Calculated properties

r²SCAN+rVV10 gives monoclinic PbBaSiS<sub>4</sub> (P2<sub>1</sub>/m) a V<sub>zz</sub>(Si) of 0.80 ×10²¹ V/m² and an asymmetry parameter of the electric field gradient at Si of 0.43.